Computed values

At the r²SCAN level, HfPd [Pnma] shows a density of 12.79 g/cm³, an energy above competing phases of 18 meV/atom, a cohesive energy of 5.90 eV/atom and a states at Fermi level of 0.68 per eV per atom.
At the r2SCAN+U level, Cu<sub>2</sub>HfNd<sub>3</sub>O<sub>28</sub>PS<sub>3</sub>Te<sub>4</sub> [P1] shows a shear modulus of 29 GPa and a Young's modulus of 74 GPa.
According to BEEF-vdW, on RPBE's structures, Al<sub>6</sub>Re(111) [Cmcm] (slab: large) has an adsorption energy of Cl by BEEF-vdW of -1.64 eV, an adsorption energy of OH by BEEF-vdW of -1.62 eV and an adsorption energy of Cl less that of OH by BEEF-vdW of -0.02 eV.
According to HSE, Ba<sub>3</sub>NO<sub>4</sub>P [P2<sub>1</sub>/c] has a theoretical least direct gap of 4.67 eV and a theoretical band gap with spin-orbit coupling of 4.63 eV.
At the r²SCAN level, Nb<sub>2</sub>S<sub>3</sub>(0001) [P-31m] shows a surface energy of 0.1 J/m².
According to r2SCAN+rVV10, As<sub>2</sub>SrZn [P2<sub>1</sub>/m] has a bulk modulus of 52 GPa.
According to HSE, ZnC2O4 [P21/c] has a theoretical least direct gap of 5.18 eV.
At the HSE06+D3 level, calcium indium sulfide [R-3m] shows a theoretical least direct gap of 1.65 eV, a theoretical band gap with spin-orbit coupling of 1.61 eV, a density of 3.82 g/cm³ and an energy above competing phases of 54 meV/atom. Measurements on CaIn2S4 (Fd-3m) find an optical gap of 2.03 eV (powder, direct, hydrothermal microspheres, UV-Vis DRS Tauc plot). Measurements on CaIn2S4 (spinel, Fd-3m) find a density of 4.1 g/cm³.
At the r²SCAN level, Hf<sub>4</sub>Mg<sub>3</sub>N<sub>8</sub>Nb [P-4m2] shows a formation energy of -1.7 eV per atom.
At the r2SCAN+D4 level, IrTe2 [P-3m1] shows a shear modulus of 26 GPa and a Young's modulus of 69 GPa.
At the GGA-PBEsol level, AgO<sub>7</sub>PbRu<sub>2</sub> [Imma] shows a formation energy of -0.9 eV per atom.
At the BEEF-vdW level, BeCoNiSi [F-43m] shows a formation energy of -0.5 eV per atom.
At the r2SCAN+rVV10 level, lithium gallium telluride [P-4m2] shows a volume of 29 Å³ per atom.
According to HSE, Bi<sub>2</sub>O<sub>4</sub>Pb [Cmcm] has a band gap of a free layer in HSE06 of 2.20 eV.
According to r2SCAN+rVV10, As<sub>2</sub>CaSn [R-3m] has a density of 5.29 g/cm³, an energy above competing phases of 129 meV/atom, a cohesive energy of 3.55 eV/atom and a states at Fermi level of 0.21 per eV per atom.
At the r²SCAN level, a neutral O vacancy in BiAlO4 [P-421m] (O-rich) shows a formation energy of 1.3 eV.